Crystal & Symmetry & Method & Remark & ΔE$_{mix}$ vs. P2/m La$_4$O$_4$SSe and P2/m La$_4$O$_4$TeSe [meV per atom] \\
\hline
La8O8TeSSe2 & C2/m & LAK & doubtful: it includes the strain energy of another functional's geometry & 11.23 \\